First-principles data

formula; symmetry; method; cell volume per atom [A^3/atom]
Tl2TiF6; P-3m1, no. 164; SevenNet-0 (machine-learned potential); 17